Simulation summary

At the r²SCAN+rVV10 level, orthorhombic MgCd₂ZnO₄ (No. 25) (remark: doubtful: it includes the strain energy of another functional's geometry) shows an energy of formation of -1.42 eV/atom.
At the PBEsol+DMFT level, V3Te2Se4 (Cm) (+1% uniaxial strain along [010]) shows a largest lasting moment of a d shell in the paramagnet of 0.608 μB, a largest instantaneous moment of a d shell of 1.968 μB and a mass enhancement of the quasiparticles of 1.465.